Crystal & Functional & Density of states N(E) averaged over approximately E_F ± 0.2 eV [states/eV per atom] & Average Fermi velocity [10⁵ m/s] \\
\hline
rocksalt HfN & RPBE & 0.322 & 10.38 \\